Simulation summary

N12 run on SrPt4Ge12 in Im-3, Ga substituting for Ge, 1 in 24 (remark: doubtful: it includes the strain energy of another functional's geometry) finished: substitution energy E_sub = 0.08 eV
r2SCAN run on MoW₂Ta₂N₅ in P6̄m2, substitutional Zr impurity at the Ta site, 1 in every 8 substituted (remark: doubtful: the cells may differ in a second way, such as a distortion that only some of them made, so their differences needn't come from the stated change) finished: substitution energy E_sub = -1.25 eV
r2SCAN run on Al₆Cu₆Ti in C2/m, substitutional Pb impurity at the Al site (site 2 of 3), 1 in every 12 substituted finished: substitution energy E_sub = 2.00 eV
vdW-DF3-opt2 run on Sc₂SbTe in P4/mmm, substitutional S impurity at the Te site, 1 in every 8 substituted (remark: doubtful: it includes the strain energy of another functional's geometry) finished: substitution energy E_sub = -1.58 eV
vdW-DF2 run on Al₂CoFe in Pmma, substitutional Ge impurity at the Al site (next to 2 Co and 6 Fe), 1 in every 16 substituted (remark: doubtful: it includes the strain energy of another functional's geometry) finished: substitution energy E_sub = 1.23 eV
MACE-MPA-0+D3(BJ) (machine-learned potential) run on tetragonal BaO2 in I4/mmm, Si substituting for O, 1 in 16 finished: substitution energy E_sub = 3.23 eV
PET-OMAD-S (machine-learned potential) run on Co₆HfGe₄Si₂ in P312, substitutional Pb impurity at the Ge site (site 1 of 3), 1 in every 12 substituted finished: substitution energy E_sub = 2.92 eV
SevenNet-0 (machine-learned potential) run on BiY₃O₆ in R3̄, substitutional La impurity at the Y site, 1 in every 12 substituted finished: substitution energy E_sub = 0.19 eV
r2SCAN+SOC run on Ni₂LiSi in Fm3̄m, substitutional Ge impurity at the Si site, 1 in every 8 substituted finished: substitution energy E_sub = 0.65 eV
PBEsol run on Zn₂CuAu in Pmmn, substitutional Co impurity at the Cu site, 1 in every 8 substituted finished: substitution energy E_sub = 0.39 eV
r2SCAN run on VMo4GeSi2 in C2/c, Al substituting for Ge, 1 in 4 finished: substitution energy E_sub = -0.45 eV
r2SCAN run on Ga₃PAsSb in Pm, substitutional Cd impurity at the Ga site (site 6 of 6), 1 in every 12 substituted finished: substitution energy E_sub = 0.89 eV
HSE06 run on CdNa₆Ge₂ in C2/m, substitutional Sb impurity at the Cd site, 1 in every 4 substituted finished: substitution energy E_sub = 0.21 eV
PBEsol run on cubic BaFeO3 in Pm-3m, Cs substituting for Ba, 1 in 8 finished: substitution energy E_sub = 5.46 eV
PET-OMat-S (machine-learned potential) run on Hf₃Sb in P1, substitutional As impurity at the Sb site, 1 in every 8 substituted finished: substitution energy E_sub = -0.93 eV
HSE06+D3(BJ) run on Sn₃Ti₂Se₁₀ in P1̄, substitutional Sb impurity at the Sn site (site 2 of 2), 1 in every 6 substituted (remark: doubtful: it includes the strain energy of another functional's geometry) finished: substitution energy E_sub = 0.31 eV
BEEF-vdW run on cubic inverse perovskite Ca₃SiO, substitutional Bi impurity at the Si site, 1 in every 7 substituted (remark: doubtful: it includes the strain energy of another functional's geometry) finished: substitution energy E_sub = -0.54 eV
PBEsol run on TaGaO₄ in Cmmm, substitutional F impurity at the O site (next to 1 Ga and 2 Ta), 1 in every 16 substituted finished: substitution energy E_sub = 0.30 eV
rVV10 run on Mo₃NbS₄Se₄ in Pmm2, substitutional Cl impurity at the S site (next to 3 Mo), 1 in every 16 substituted finished: substitution energy E_sub = 0.20 eV
MACE-MPA-0 (machine-learned potential) run on kesterite ZnAg₂GeSe₄, substitutional Ga impurity at the Ge site, 1 in every 5 substituted finished: substitution energy E_sub = -0.69 eV
PET-MAD-S 1.6+D3(BJ) (machine-learned potential) run on CdHg3ZnS5 in Cm, Ag substituting for Hg (site 3 of 3), 1 in 9 finished: substitution energy E_sub = 0.66 eV
PET-OMAD-S (machine-learned potential) run on Pt₃IrBa₂Ge₄ in P4̄m2, substitutional Cs impurity at the Ba site, 1 in every 8 substituted finished: substitution energy E_sub = 2.65 eV
PBEsol run on V₅Ba₅O₁₄ in P3̄m1, substitutional Br impurity at the O site (2-fold site), 1 in every 14 substituted (remark: doubtful) finished: substitution energy E_sub = 3.32 eV
LDA run on ZnHg₂MgTe₄ in P3m1, substitutional Au impurity at the Zn site, 1 in every 4 substituted (remark: doubtful: it includes the strain energy of another functional's geometry) finished: substitution energy E_sub = 1.23 eV
HSE06 run on Al₂GaInSb₄ in Amm2, substitutional Ge impurity at the Ga site (site 2 of 2), 1 in every 4 substituted (remark: doubtful) finished: substitution energy E_sub = 1.34 eV
revTPSS run on GeSi7 in P1, Sb substituting for Si (site 6 of 14), 1 in 28 (remark: doubtful: it includes the strain energy of another functional's geometry) finished: substitution energy E_sub = 0.88 eV
LDA run on GaZn₂CuTe₄ in I4̄2m, substitutional Se impurity at the Te site, 1 in every 20 substituted (remark: doubtful: it includes the strain energy of another functional's geometry) finished: substitution energy E_sub = -0.46 eV
r2SCAN run on MgCaK₂As₂ in P4̄m2, substitutional Sn impurity at the As site, 1 in every 8 substituted finished: substitution energy E_sub = 2.21 eV
PBEsol run on FeTaSi in Pnma, substitutional Mo impurity at the Ta site, 1 in every 8 substituted finished: substitution energy E_sub = 0.57 eV
PBEsol run on HfZrSn2S8 in C2/m, Se substituting for S (next to 1 Hf, 1 Sn and 1 Zr), 1 in 16 finished: substitution energy E_sub = 0.28 eV
r2SCAN run on τ-AlMn, substitutional Lu impurity at the Mn site, 1 in every 16 substituted finished: substitution energy E_sub = 1.12 eV
r2SCAN+SOC run on CuAgSb in P4/nmm, substitutional As impurity at the Sb site, 1 in every 8 substituted (remark: doubtful: it includes the strain energy of another functional's geometry) finished: substitution energy E_sub = 0.09 eV